Calculated properties

monoclinic ordered Hg$_{0.25}$Zn$_{0.75}$Se$_{0.75}$S$_{0.25}$ (Cm) was studied in r2SCAN+rVV10, where its volume equals 23.1 Å3/atom.
Within r2SCAN+rVV10, a (110)-oriented monoclinic K$_{2}$PbSnCl$_{6}$ surface (P2$_{1}$/c) is found to have a surface energy γ of 0.25 J m-2.
Within DFT (r2SCAN), tetragonal AlGe$_{3}$V$_{8}$O$_{16}$ (P$\bar{4}$m2) is found to have a G of 83 GPa and a Young's modulus (Y) of 218 GPa.
Within DFT (r2SCAN), monoclinic NbRh$_{3}$Ga$_{2}$ (P2$_{1}$/m) is found to have a compression modulus of 220 GPa.